Simulation summary

| Compound | Symmetry | Theory | Remark | Result |
|---|---|---|---|---|
| Pt₂ScSrZn | I-4m2 | DFT-PBEsol | - | elastic constant C33 156.6 GPa; elastic constant C44 30.49 GPa; intraband plasma frequency ωp (isotropic average) 3.788 eV; unscreened plasma energy in the basal plane 3.489 eV; ħω_p,c 4.325 eV; direction-averaged ρλ 19.04 10⁻¹⁶ Ω m² |
| Pd₆SbY | P4/mmm | DFT-PBEsol | - | elastic constant C33 225.5 GPa; elastic constant C44 71.51 GPa; Poisson's ratio (Voigt–Reuss–Hill average) 0.353; longitudinal wave speed cL in a polycrystal 4.628 km/s; polycrystalline transverse sound velocity 2.207 km/s; Debye temperature from elastic constants 291.9 K |
| AgHfTi | P4/nmm | DFT-PBEsol | - | elastic constant C33 213.6 GPa; elastic constant C44 68.23 GPa; Poisson's ratio (Voigt–Reuss–Hill average) 0.313; longitudinal wave speed cL in a polycrystal 4.405 km/s; polycrystalline transverse sound velocity 2.299 km/s; Debye temperature from elastic constants 291.4 K |
| Mg4ScAg | P4/mmm | DFT-PBEsol | - | elastic constant C33 56.46 GPa; elastic constant C44 49.52 GPa; Poisson's ratio (Voigt–Reuss–Hill average) 0.266; longitudinal wave speed cL in a polycrystal 5.064 km/s; polycrystalline transverse sound velocity 2.858 km/s; Debye temperature from elastic constants 343.5 K |
| Au₂BaMg₂ | I4/mmm | HSE12s | - | elastic constant C33 65.46 GPa; elastic constant C44 21.11 GPa; Poisson's ratio (Voigt–Reuss–Hill average) 0.310; longitudinal wave speed cL in a polycrystal 3.065 km/s; polycrystalline transverse sound velocity 1.609 km/s; Debye temperature from elastic constants 181.4 K |
| AsNi₅Si | P4/mmm | HSE03 | - | elastic constant C33 257.7 GPa; elastic constant C44 93.53 GPa; Poisson's ratio (Voigt–Reuss–Hill average) 0.347; longitudinal wave speed cL in a polycrystal 5.975 km/s; polycrystalline transverse sound velocity 2.893 km/s; Debye temperature from elastic constants 428.6 K |
| Ti₃Zn | P6₃/mmc | DFT-PBEsol | - | elastic constant C33 210.4 GPa; elastic constant C44 53.23 GPa; Poisson's ratio (Voigt–Reuss–Hill average) 0.317; longitudinal wave speed cL in a polycrystal 5.803 km/s; polycrystalline transverse sound velocity 3.005 km/s; Debye temperature from elastic constants 400.4 K |
| TiWSSe3 | P3m1 | GFN1-xTB (tight binding) | doubtful: it relaxed to a cell whose proportions differ from the given one's by over 8% | elastic constant C33 84.90 GPa; elastic constant C44 0.96 GPa; Poisson's ratio (Voigt–Reuss–Hill average) 0.358 |
| Ag₅Hf | P4/mmm | DFT-PBEsol | - | elastic constant C33 148.0 GPa; elastic constant C44 60.23 GPa; intraband plasma frequency ωp (isotropic average) 5.746 eV; unscreened plasma energy in the basal plane 6.056 eV; ħω_p,c 5.069 eV; direction-averaged ρλ 10.32 10⁻¹⁶ Ω m² |
| Cr₃MnSn₂ | P4mm | DFT-PBEsol | - | elastic constant C33 261.6 GPa; elastic constant C44 97.85 GPa; Poisson's ratio (Voigt–Reuss–Hill average) 0.312; longitudinal wave speed cL in a polycrystal 5.839 km/s; polycrystalline transverse sound velocity 3.052 km/s; Debye temperature from elastic constants 423.9 K |
| Ba₂CuLi | P4/mmm | DFT-PBEsol | - | elastic constant C33 18.28 GPa; elastic constant C44 10.72 GPa; intraband plasma frequency ωp (isotropic average) 3.515 eV; unscreened plasma energy in the basal plane 3.717 eV; ħω_p,c 3.073 eV; direction-averaged ρλ 16.98 10⁻¹⁶ Ω m² |
| Ga₃Hf₂Ni | R-3m | DFT-PBEsol | - | elastic constant C33 283.9 GPa; elastic constant C44 81.15 GPa; Poisson's ratio (Voigt–Reuss–Hill average) 0.261; longitudinal wave speed cL in a polycrystal 4.802 km/s; polycrystalline transverse sound velocity 2.730 km/s; Debye temperature from elastic constants 362.7 K |
| Ge₃SiV₈ | P422 | DFT-PBEsol | - | elastic constant C33 318.9 GPa; elastic constant C44 109.3 GPa; Poisson's ratio (Voigt–Reuss–Hill average) 0.292; longitudinal wave speed cL in a polycrystal 6.794 km/s; polycrystalline transverse sound velocity 3.682 km/s; Debye temperature from elastic constants 513.9 K |
| AsCNbTi | P6₃mc | DFT-PBEsol | - | elastic constant C33 359.0 GPa; elastic constant C44 187.4 GPa; Poisson's ratio (Voigt–Reuss–Hill average) 0.230; longitudinal wave speed cL in a polycrystal 7.392 km/s; polycrystalline transverse sound velocity 4.377 km/s; Debye temperature from elastic constants 607.1 K |
| AlC₂InV₄ | P-6m2 | DFT-PBEsol | - | elastic constant C33 311.9 GPa; elastic constant C44 134.9 GPa; Poisson's ratio (Voigt–Reuss–Hill average) 0.209; longitudinal wave speed cL in a polycrystal 7.462 km/s; polycrystalline transverse sound velocity 4.527 km/s; Debye temperature from elastic constants 644.5 K |
| MgGa2HfO6 | R3 | DFT-PBEsol | - | elastic constant C33 260.1 GPa; elastic constant C44 70.22 GPa; Poisson's ratio (Voigt–Reuss–Hill average) 0.313; longitudinal wave speed cL in a polycrystal 6.383 km/s; polycrystalline transverse sound velocity 3.328 km/s; Debye temperature from elastic constants 506.0 K |
| O₆SSnSr | P312 | DFT-PBEsol | - | elastic constant C33 128.1 GPa; elastic constant C44 42.47 GPa; Poisson's ratio (Voigt–Reuss–Hill average) 0.301; longitudinal wave speed cL in a polycrystal 6.107 km/s; polycrystalline transverse sound velocity 3.261 km/s; Debye temperature from elastic constants 463.9 K |
| BaNa₂O₄Sn | I-42m | DFT-PBEsol | - | elastic constant C33 58.37 GPa; elastic constant C44 24.09 GPa; highest Γ-point phonon frequency of the simulation cell 617.1 cm^-1; Poisson's ratio (Voigt–Reuss–Hill average) 0.355; longitudinal wave speed cL in a polycrystal 4.269 km/s; polycrystalline transverse sound velocity 2.024 km/s |
| Ni₂PdPtSi₂ | P4mm | DFT-PBEsol | - | elastic constant C33 387.7 GPa; elastic constant C44 76.11 GPa; Poisson's ratio (Voigt–Reuss–Hill average) 0.348; longitudinal wave speed cL in a polycrystal 5.530 km/s; polycrystalline transverse sound velocity 2.669 km/s; Debye temperature from elastic constants 385.2 K |
| CNb₄PSb₂ | P-3m1 | DFT-PBEsol | - | elastic constant C33 244.5 GPa; elastic constant C44 111.2 GPa; Poisson's ratio (Voigt–Reuss–Hill average) 0.299; longitudinal wave speed cL in a polycrystal 5.717 km/s; polycrystalline transverse sound velocity 3.059 km/s; Debye temperature from elastic constants 395.8 K |
| SrMgAg | P4/nmm | DFT-PBEsol | - | elastic constant C33 43.04 GPa; elastic constant C44 16.25 GPa; intraband plasma frequency ωp (isotropic average) 4.857 eV; unscreened plasma energy in the basal plane 5.406 eV; ħω_p,c 3.510 eV; direction-averaged ρλ 13.98 10⁻¹⁶ Ω m² |
| BaAuGa3 | I4mm | DFT-HSE06 | - | elastic constant C33 85.42 GPa; elastic constant C44 37.10 GPa; Poisson's ratio (Voigt–Reuss–Hill average) 0.290; longitudinal wave speed cL in a polycrystal 3.505 km/s; polycrystalline transverse sound velocity 1.906 km/s; Debye temperature from elastic constants 223.2 K |
| Br₂Cl₂Rb₂Zn | I4/mmm | HISS | - | elastic constant C33 32.42 GPa; elastic constant C44 5.04 GPa; Poisson's ratio (Voigt–Reuss–Hill average) 0.299; longitudinal wave speed cL in a polycrystal 2.854 km/s; polycrystalline transverse sound velocity 1.528 km/s; Debye temperature from elastic constants 162.9 K |
| Al₂CuPt₃ | P3m1 | DFT-HSE06 | - | elastic constant C33 299.0 GPa; elastic constant C44 34.46 GPa; Poisson's ratio (Voigt–Reuss–Hill average) 0.369; longitudinal wave speed cL in a polycrystal 4.197 km/s; polycrystalline transverse sound velocity 1.911 km/s; Debye temperature from elastic constants 261.8 K |
| Hf2CSi | P63/mmc | HSE12 | - | elastic constant C33 331.3 GPa; elastic constant C44 132.9 GPa; Poisson's ratio (Voigt–Reuss–Hill average) 0.220; longitudinal wave speed cL in a polycrystal 5.603 km/s; polycrystalline transverse sound velocity 3.357 km/s; Debye temperature from elastic constants 444.3 K |
| NaRbTe | P4/nmm | DFT-PBEsol | - | elastic constant C33 25.88 GPa; elastic constant C44 8.23 GPa; Poisson's ratio (Voigt–Reuss–Hill average) 0.277; longitudinal wave speed cL in a polycrystal 2.854 km/s; polycrystalline transverse sound velocity 1.586 km/s; Debye temperature from elastic constants 158.6 K |
| F₆LaRh | R-3 | DFT-PBEsol | - | elastic constant C33 31.58 GPa; elastic constant C44 20.30 GPa; Poisson's ratio (Voigt–Reuss–Hill average) -0.210; longitudinal wave speed cL in a polycrystal 2.144 km/s; polycrystalline transverse sound velocity 1.642 km/s; Debye temperature from elastic constants 201.7 K |
| BaCuSn | P4/nmm | DFT-PBEsol | - | elastic constant C33 47.19 GPa; elastic constant C44 7.05 GPa; intraband plasma frequency ωp (isotropic average) 3.285 eV; unscreened plasma energy in the basal plane 3.952 eV; ħω_p,c 1.074 eV; direction-averaged ρλ 19.77 10⁻¹⁶ Ω m² |
| Ga₂LaMg | P4/mmm | DFT-HSE06 | - | elastic constant C33 110.5 GPa; elastic constant C44 47.04 GPa; Poisson's ratio (Voigt–Reuss–Hill average) 0.201; longitudinal wave speed cL in a polycrystal 4.525 km/s; polycrystalline transverse sound velocity 2.767 km/s; Debye temperature from elastic constants 318.5 K |
| K2InBiI6 | R3 | DFT-PBEsol | - | elastic constant C33 14.38 GPa; elastic constant C44 7.27 GPa; highest Γ-point phonon frequency of the simulation cell 106.9 cm^-1; Poisson's ratio (Voigt–Reuss–Hill average) 0.360; longitudinal wave speed cL in a polycrystal 2.120 km/s; polycrystalline transverse sound velocity 0.992 km/s |
| Z phase (CrNTa) | - | DFT (LDA) | - | elastic constant C33 599.7 GPa; elastic constant C44 133.0 GPa; Poisson's ratio (Voigt–Reuss–Hill average) 0.267; longitudinal wave speed cL in a polycrystal 6.833 km/s; polycrystalline transverse sound velocity 3.853 km/s; Debye temperature from elastic constants 579.3 K |
| Ba₄O₁₀Zr₃ | I4/mmm | HISS | - | elastic constant C33 260.0 GPa; elastic constant C44 67.82 GPa; Poisson's ratio (Voigt–Reuss–Hill average) 0.263; longitudinal wave speed cL in a polycrystal 6.453 km/s; polycrystalline transverse sound velocity 3.661 km/s; Debye temperature from elastic constants 486.4 K |